First-principles data

According to r2SCAN+rVV10, the tantalum selenide Ta2Se in P4/nmm has a surface energy for the energetically favored orientation and termination of 0.27 J/m^2 and a work function of the most stable termination of the lowest-energy surface of 3.76 eV.
According to r2SCAN, the nickel iridium oxide Ni3IrO6 in R3 has a formation energy of -1.04 eV/atom.
According to r2SCAN, the sodium calcium copper silicide NaCaCuSi in Pmmn has a magnetic moment of 0.00 μB per atom.
At the r2SCAN level, Mg2In2Sn2O9 in P-3c1 shows a K0 of 159 GPa.
According to r2SCAN, intermetallic LuThMn18Co20 in I4/m has a shear modulus of 105 GPa and a Young's modulus E of 264 GPa.
At the r2SCAN+rVV10 level, the rubidium lithium indium fluoride RbLiIn2F6 in R3m shows a calculated density of 5.03 g/cc, a ΔE vs. competing phases of 44 meV per atom and an atomization energy per atom of 4.08 eV/atom.
At the r2SCAN+rVV10 (on a learned potential's structures, which DFT didn't relax again where its forces were small, with any size correction from that potential's own relaxations) level, CsSnI3 in P4/mbm shows an I vacancy migration barrier along the lowest-energy path of 0.31 eV.
At the PBEsol level, Sc3V7C8 in I4/m shows a formation energy of -0.61 eV/atom.